The band of the Si-Si stretch of Si bonded to two Cl and two Si (mixed with the symmetric Si-Cl stretch of Cl bonded to Si; the higher in wavenumber of 2 such; one mode per cell) at the reacting site after the step SiCl2(g) → SiCl2* (at the two atoms of one dimer (bare Si and bare Si)) on pristine Si(001)(2×1) (2.4 nm² per periodic cell) was studied in rev-vdW-DF2 (remark: not checked against measurements; the product may have lower forms), where its infrared band strength per cell for out-of-plane polarisation equals 61 km/mol.